With r2SCAN+rVV10, we obtain for Sr2CdAs2 in Cmc21, #36 an enthalpy of formation of -1.15 eV atom⁻¹.

Calculations on Y3N in C2/m with r2SCAN yield an enthalpy of formation of -0.88 eV atom⁻¹.

With r2SCAN, we obtain for Sc4AlN5 in Cmc21, #36 an enthalpy of formation of -2.03 eV atom⁻¹.

Calculations on RuTaO5 in P-1, #2 with r2SCAN+rVV10 yield an enthalpy of formation of -2.04 eV atom⁻¹.